DFT results

With r2SCAN meta-GGA, we obtain for Sn3RuY3 in C2/m, no. 12 a shear modulus of 36.4 GPa, an E of 94.9 GPa, a Poisson ratio of 0.30, a density ρ of 6.84 g/cm³, a hydrostatic bulk modulus of 81.1 GPa and a universal anisotropy index A^U of 0.44.